Computed values

According to DD-RSH-CAM+SOC, BaO (space group P42/mnm) has a calculated lowest direct band-gap energy E_dir of 4.740 eV. When BaO (NaCl type, Fm-3m) is measured, the smallest direct gap is 3.98 eV (single crystal, 2 K, direct gap at X point).